Calculated properties

Crystal, Symmetry, Case, Functional, Remark, Result
rutile stannic oxide, "P4₂/mnm, tetragonal", Sr_Sn, DD-RSH-CAM, -, most positive stable charge 4 e; minimum stable charge state -2 e
zirconium dioxide, "P4₂/nmc, tetragonal", Cuᵢ, DD-RSH-CAM, a further charge may be stable; a lower state may be missing; this method missed its lab check, most positive stable charge 3 e; minimum stable charge state -1 e
cubic La2O3, Ia-3, interstitial H, r²SCAN with HSE06 band edges, a lower state may be missing; a charge may not be stable; a further charge may be stable, most positive stable charge 1 e; minimum stable charge state -1 e
α-aluminum oxide, -, Znᵢ, DD-RSH-CAM, a lower state may be missing; this method missed its lab check, most positive stable charge 2 e; minimum stable charge state -4 e
MgO, Fm-3m, Na on Mg's site, DD-RSH-CAM, a lower state may be missing; the carriers may be the host's own; a charge may not be stable; a further charge may be stable; this method missed its lab check, most positive stable charge 1 e
InAl₇N₈, "Cm, monoclinic", "As_Al, ordered-alloy cell, site 2a, N coordination number 4, mean interatomic distance to these N atoms 1.91 Å", r²SCAN with HSE06 band edges, -, most positive stable charge 2 e
diamond cubic silicon, -, S_Si, r²SCAN with HSE06 band edges, a further charge may be stable, most positive stable charge 2 e; minimum stable charge state 0.00 e
HfZrO4, P21, "H on O's site, an ordered alloy, on the 2a site with 2 Zr + 1 Hf + 1 O neighbours at a mean 2.21 Å", r²SCAN with HSE06 band edges, the carriers may be the host's own; a further charge may be stable; this method missed its lab check, most positive stable charge 1 e; minimum stable charge state -1 e
alpha-arsenic tritelluride, "C2/m, monoclinic", "Zn_As, at the 4i position with 6 Te nearest neighbours at 2.88 Å on average", HSE, a charge may not be stable; a further charge may be stable; this method missed its lab check, most positive stable charge 1 e; minimum stable charge state -1 e
wurtzite ZnO, P63mc, Ge on Zn's site, r²SCAN with HSE06 band edges, a further charge may be stable, most positive stable charge 2 e; minimum stable charge state 0.00 e
zinc-blende gallium antimonide, "F4̄3m, cubic", Taᵢ, r²SCAN+rVV10 with HSE06 band edges, a lower state may be missing, most positive stable charge 2 e; minimum stable charge state 0.00 e
rhombohedral yttrium oxyfluoride, "R3̄m, rhombohedral", C_F, r²SCAN with HSE06 band edges, a further charge may be stable, most positive stable charge 5 e; minimum stable charge state -3 e